Calculated properties

Ga6AlP4As3 (space group Imm2), neutral Ga vacancy (site 5 of 6), 28-atom cell, from the pure elements; AM05 (remark: doubtful: it includes the strain energy of another functional's geometry); defect formation enthalpy ΔHf: 3.84 eV
Co2PtNi2, (10-11) film, about 9 Å thick (on the ordered crystal's own axes), with Mn for the outermost Co; DFT-r2SCAN; work function: 4.48 eV
Ta4GeSi (101) (space group No. 124), slab thickness = 5.9 Å; r2SCAN+SOC; work function: 3.95 eV
Rb4KNaSb2 (space group No. 187); DFT-PBEsol; theoretical HOMO-LUMO energy gap ΔEHL: 0.176 eV